Computed values

ZrRuFeSn (space group No. 216) by DFT (PBEsol) => electronic density of states near the Fermi level (within about 0.2 eV) 0.173 states/eV per atom, mean magnitude of the group velocity on the Fermi surface 2.067 10⁵ m/s, Voigt–Reuss–Hill shear modulus 103.0 GPa, Young's modulus (Voigt–Reuss–Hill average) 263.6 GPa, elastic stiffness coefficient c11 337.9 GPa, elastic stiffness coefficient c12 130.9 GPa